Simulation summary

r2SCAN run on UNiP2 in P4/nmm, +0.5% biaxial strain in the (001) plane finished: density of states within about 0.2 eV of the Fermi level = 0.649 states/eV per atom, spin polarisation near the Fermi level = 63.70 %, largest spin moment on one atom = 1.698 μB
M06-SX run on GaSe (gallium selenide) in P6_3/mmc, No. 194 finished: density of states within about 0.2 eV of the Fermi level = 0.278 states/eV per atom, mean Fermi velocity = 9.135 10⁵ m/s
MS-B86bl run on Lu3As2Se in P-3m1, No. 164, on the lattice of Sc3As2Se finished: density of states within about 0.2 eV of the Fermi level = 0.212 states/eV per atom
r2SCAN run on Hf5Mo2 in I4/mmm finished: density of states within about 0.2 eV of the Fermi level = 1.113 states/eV per atom
LDA run on Pt8Sn in I4/mmm finished: density of states within about 0.2 eV of the Fermi level = 1.029 states/eV per atom
r2SCAN run on Mo4Ru5Al in P4/mmm, No. 123, +2.25% shear strain between [100] and [001] finished: density of states within about 0.2 eV of the Fermi level = 0.923 states/eV per atom, energy relative to the unstrained cell = 3.385 meV/atom, shear stress = 3.376 GPa
PBEsol run on Mg5NiIn in P4/mmm, +1.5% biaxial strain in the (001) plane finished: density of states within about 0.2 eV of the Fermi level = 0.399 states/eV per atom, mean in-plane stress, positive in tension = 0.950 GPa
BEEF-vdW run on ReSSe in Cm, No. 8 finished: density of states within about 0.2 eV of the Fermi level = 0.402 states/eV per atom
WC run on Cu7Cd in Fm-3m, No. 225, at 10 GPa finished: density of states within about 0.2 eV of the Fermi level = 0.303 states/eV per atom
r2SCAN run on Ti2Nb5 in C2/m, No. 12, on the lattice of Ti2Mo5 finished: density of states within about 0.2 eV of the Fermi level = 1.437 states/eV per atom
HSEsol+SOC run on Nb6FeBi2 in P-62m, No. 189, -4.5% biaxial strain in the (11-20) plane, other dimensions held finished: density of states within about 0.2 eV of the Fermi level = 0.509 states/eV per atom
optB86b-vdW run on CaCrMnP2 in I-4m2, No. 119 finished: density of states within about 0.2 eV of the Fermi level = 0.579 states/eV per atom, spin polarisation near the Fermi level = -3.47 %, largest spin moment on one atom = 1.664 μB
r²SCAN+D3(BJ) run on Hf2TaS4Se2 in Cm, No. 8, on the lattice of Hf2VS4Se2 finished: density of states within about 0.2 eV of the Fermi level = 0.289 states/eV per atom
revTPSS run on Mg2Au3Ag4 in C2/m, No. 12 finished: density of states within about 0.2 eV of the Fermi level = 0.242 states/eV per atom
LDA run on AuAg8 in I4/mmm, No. 139 finished: density of states within about 0.2 eV of the Fermi level = 0.276 states/eV per atom
revTPSS run on Hf2PtNiSi4 in Pm, No. 6, +1.5% biaxial strain in the (001) plane finished: density of states within about 0.2 eV of the Fermi level = 0.300 states/eV per atom